DFT-r2SCAN predicts that an O atom (bonded to 2 In, 1 Ga and 1 Zn; 3.27 Å from the defect) at interstitial H (charge -1; as a hydroxyl; nearest metals Ga at 2.6 Å, Ga at 2.6 Å, Zn at 3.1 Å, Zn at 3.1 Å and Zn at 3.2 Å) in non-crystalline InGaZnO4 formed by cooling at 3 kelvin per picosecond (remark: such values missed their lab check; a learned potential made the glass; metals trap two of the electrons, and in HSE06 such forms are almost never as stable as charge +1; includes a lasting rearrangement of the glass) has a ¹⁷O quadrupole coupling constant (C_Q) of 3.83 MHz and an EFG asymmetry parameter η of 0.39.